DFT results

compound, symmetry, system, method, remark, result
"initially bare amorphous InGaZnO4, after adsorbing 12.0 HCl per nm²", -, 1.16 nm² cell, r2SCAN+rVV10, "a rebuilt layer, which a real surface needn't reach; one patch of a glass that a learned potential made", highest occupied energy level in the top half of the slab with respect to vacuum -7.91 eV; conduction band minimum of the slab's upper half relative to vacuum -4.67 eV
"dried amorphous SiO2, with strained, exposed Si and 1.4 free OH per nm²", -, "Hf atom (bonded to 3 N and 5 C, and to O of the surface) of intact adsorbed HfCp(NMe2)3, coverage 0.69 per nm²", r2SCAN+rVV10, "one small patch, and a learned potential made the glass; the surface is metastable, as it has a lower form; partly dissociated, with a bond stretched by over 18%", smallest bond length d(Hf–N) 2.02 Å; largest bond length d(Hf–N) 2.49 Å; smallest bond length d(Hf–C) 2.48 Å; largest bond length d(Hf–C) 2.59 Å; d(Hf–O_surf) 2.04 Å; vertical distance above the highest heavy atom of the adsorbate-free surface 1.3 Å
monoclinic HfO2, P21/c, "interstitial Ru, net spin 0 μB at charge 0 and 1 μB at charge -1, in a metastable form at charge 0", r2SCAN meta-GGA, a lower electronic state was found; one charge is never the lowest (negative U); such values missed their lab check, "relaxation energy in charge state 0, from the equilibrium geometry of charge state -1 1.49 eV; Huang-Rhys parameter for charge state 0, from the relaxed geometry of charge state -1 42; effective vibrational energy ħΩ of the charge 0 state along the 0/-1 configuration coordinate 31 meV; effective vibrational energy ħΩ of the charge -1 state along the 0/-1 configuration coordinate 24 meV"
*CCH2CH2CCCH2CHC → *CCH2CH2CCCHCHC + *H over Ru(0001), -, -, r2SCAN+rVV10//rev-vdW-DF2, not checked against measurements, reaction energy for separately adsorbed reactants and products -0.22 eV
the reaction CHCHC(O)CHCHC* + O* → CCHCHC(O)CHC* + OH* on Mo(110), -, -, optB88-vdW//rev-vdW-DF2, the same calculation in rev-vdW-DF2 missed its lab check, activation energy Ea (reference: reactants adsorbed separately) 1.61 eV
diamond cubic elemental silicon, -, "oxygen interstitial defect next to a substitutional platinum atom (O_{i}–Pt_{Si}), charge -1, spin 1/2, about Cs symmetry, nucleus: Si with 1 Pt at 2.34 Å and 3 Si at 2.34 to 2.36 Å, 2.34 Å from the atom with the most spin, mean of 2 alike", HSE06 hybrid DFT, "sensitive to the k-mesh; rough, as it's sensitive to the k-mesh; the isotropic part lacks core polarization", ²⁹Si isotropic hyperfine coupling constant -102 MHz; axial spin-dipolar term b of the ²⁹Si A-tensor (A∥ = a_iso + 2b) -16.4 MHz
NiAl, Pm-3m, "H migration by the interstitial mechanism, at the highest saddle for diffusion in three dimensions, H next to 1 Ni and 2 Al", r2SCAN meta-GGA, -, q_Bader(H) -0.69 e; H Bader volume 4.5 Å^3
"one Pd atom on free-standing monolayer h-BN with a single B vacancy, at 6% biaxial tension", -, -, r2SCAN+rVV10, not checked against measurements; leaving the opening costs more, "permeation barrier across the sheet, referenced to the landing site 0.57 eV"
zinc-blende gallium monoarsenide, "F-43m, no. 216", "hydrogen hopping between interstitial positions, path: the lowest for long-range travel, charge -1", HSE06 hybrid DFT, the same calculation in r2SCAN missed its lab check, "migration volume (positive if pressure raises the barrier) -0.1 Å^3; strain derivative of the migration barrier for biaxial strain in the (001) plane (tensile positive), minimum over orientations -114 meV/%; dE_m/dε for in-plane biaxial strain, (001) plane (ε > 0 in tension, max. over orientations) 58 meV/%; smallest signed change in migration barrier per unit tensile strain over all orientations, uniaxial stress along [110] -134 meV/%; maximum strain derivative of the migration barrier over orientations, uniaxial stress along [110] (tensile strain positive) 28 meV/%"
V_O with added H near the a-Al2O3/a-InGa3Zn2O8 interface, -, "depth in a-Al2O3 = 0.4 Å, relative to interface 2", TASK, one site in one model; the passivant doesn't stay bonded at the defect; includes a wider rearrangement of the stack; the same calculation in HSE06 missed its lab check, +3/+1 CTL referenced to the VBM of amorphous InGa3Zn2O8 2.05 eV
gaseous NI2, -, name: nitrogen diiodide, ωB97M-V//ωB97X-D3(BJ), a ground state's spin is unsure; spin-contaminated, energy of the relaxed cation relative to the cation at the neutral geometry -0.20 eV
TiN(001)/m-HfO2(010)/TiN(001) stack with 3.7 extra O atoms per nm², -, "C on N's site (in the electrode's outer plane; nearest its centre are C at 0.0 Å, Ti at 2.1 Å and Ti at 2.1 Å) in a stack", PBEsol on r2SCAN geometries, atoms' shifts narrowly missed their lab check; one small model of the interface, "initial-state Ti 2p binding-energy shift caused by the defect (mean over 2 atoms 2.1 Å from the defect's centre, the 3rd highest in value of 3 sorts there) -0.29 eV; initial-state Ti 2p binding-energy shift caused by the defect (mean over 2 atoms 2.1 Å from the defect's centre, the 2nd highest in value of 3 sorts there) -0.22 eV; initial-state Ti 2p core-level shift (CLS) in binding energy due to the defect for a single atom at 2.1 Å from its centre (highest in value of 3 inequivalent sites there) -0.08 eV; average initial-state O 1s BE shift due to the defect for 2 atoms 2.9 Å from its center -0.03 eV; average initial-state N 1s BE shift due to the defect for 3 atoms 2.9 Å from its center -0.03 eV; average initial-state N 1s BE shift due to the defect for 4 atoms 3.0 Å from its center -0.04 eV"
4H-carborundum, -, "substitutional copper impurity at the silicon site (CuSi), 4H polytype, charge +1, spin 1, on the hexagonal site of Si, about C1 symmetry, nucleus: Cu with 4 C at 2.00 to 2.02 Å, part of the defect, 2.01 Å from the atom with the most spin", PBEsol on HSE06 geometries, "transition-metal guests' couplings missed their lab check; the orbital term is left out, and may be large", ⁶³Cu anisotropic hyperfine constant b (A∥ = a + 2b) -35.9 MHz
"SiHI(ads) → SiI(ads) + H(ads) on C54-TiSi2(131) (Si/Ti termination, a < b < c)", -, -, harmonic transition-state theory on rev-vdW-DF2, this method missed its lab check on barriers, "log10(k1/s⁻¹), forward step, T = 200 °C 6.4; log10(k1/s⁻¹), forward step, T = 300 °C 7.7; log10(k1/s⁻¹), forward step, T = 400 °C 8.6"